First-principles data

AM05 predicts that Ru2NiAl3 in P4/mmm, No. 123 has a density of states within about 0.2 eV of the Fermi level of 0.600 states/eV per atom.
SCAN gives Ca2BiSb2 in Immm, No. 71 ((100) in-plane biaxial strain of +2.4%) a density of states within about 0.2 eV of the Fermi level of 0.420 states/eV per atom.
HISS predicts that TiAg2 in P4/nmm, No. 129 (remark: doubtful) has a density of states within about 0.2 eV of the Fermi level of 0.309 states/eV per atom.
LAK gives dimanganese nitride in P63/mmc, No. 194 a density of states within about 0.2 eV of the Fermi level of 0.887 states/eV per atom.
DFT-LDA gives YScCuIn in F-43m, No. 216 a density of states within about 0.2 eV of the Fermi level of 0.916 states/eV per atom and a mean Fermi velocity of 2.153 10⁵ m/s.
OFR2 predicts that OsAgO4 in I-4, No. 82 has a density of states within about 0.2 eV of the Fermi level of 0.644 states/eV per atom, a spin polarisation near the Fermi level of 70.34 % and a largest spin moment on one atom of 0.475 μB.
HSE06 hybrid DFT predicts that Mo2Cr3Fe in R-3m has a density of states within about 0.2 eV of the Fermi level of 0.698 states/eV per atom.
DFT-LDA predicts that NiAuPb2 in P-3m1 has a density of states within about 0.2 eV of the Fermi level of 0.563 states/eV per atom and a mean Fermi velocity of 6.851 10⁵ m/s.
DFT (PBEsol) predicts that SrRhGeSi2 in I4mm has a density of states within about 0.2 eV of the Fermi level of 0.365 states/eV per atom, a shear modulus (Hill average) of 43.70 GPa, a Young's modulus (Hill average) of 114.7 GPa, an elastic constant C11 of 140.2 GPa, an elastic constant C12 of 78.23 GPa and an elastic constant C13 of 77.33 GPa.
DFT-LDA predicts that W2Nb3C5 in P-6m2, No. 187 has a density of states within about 0.2 eV of the Fermi level of 0.520 states/eV per atom.
r2SCAN meta-GGA gives Zr4In2BC in P-3m1, No. 164 a density of states within about 0.2 eV of the Fermi level of 0.421 states/eV per atom.
r2SCAN+D3(BJ)-ATM+SOC gives HfTaAl in Ima2, No. 46 a density of states within about 0.2 eV of the Fermi level of 0.419 states/eV per atom.
HSE06 hybrid DFT predicts that Cu3AlS4 in I-42m, No. 121 (under uniaxial strain of +2.25% in the [001] direction, other dimensions fixed) has a density of states within about 0.2 eV of the Fermi level of 0.584 states/eV per atom, an energy relative to the unstrained cell of 2.818 meV/atom and a uniaxial stress, positive in tension of 2.298 GPa.
SOGGA predicts that RhCu3Al4 in P4/mmm, No. 123 has a density of states within about 0.2 eV of the Fermi level of 0.331 states/eV per atom.
HSE06 hybrid DFT predicts that ZrMoNbN3 in P3m1, No. 156 has a density of states within about 0.2 eV of the Fermi level of 0.433 states/eV per atom, a shear modulus (Hill average) of 113.8 GPa, a Young's modulus (Hill average) of 305.5 GPa, an elastic constant C11 of 484.4 GPa, an elastic constant C12 of 208.6 GPa and an elastic constant C13 of 267.0 GPa.
r2SCAN meta-GGA gives Mg2ScCu in F-43m, No. 216 (fixed Mg2ScPd cell) a density of states within about 0.2 eV of the Fermi level of 0.555 states/eV per atom, a mean Fermi velocity of 4.194 10⁵ m/s, a Drude plasma energy (mean over directions) of 3.883 eV and a resistivity times mean free path, ρλ (mean over directions) of 16.17 10⁻¹⁶ Ω m².